{"formula": "baddeleyite-type HfO2", "case": "Li_i-C_O associate, charge 0, spin 1/2, on the O site with 4 Hf at a mean 2.20 Å, about C1 symmetry, nucleus: O with 3 Hf at 2.04 to 2.15 Å, 2.9 Å from the atom with the most spin", "xc": "DD-PBE0 on HSE06 geometries", "remark": "the sign means little, as η is near 1", "quadrupole coupling eQVzz/h of ¹⁷O [MHz]": -0.68}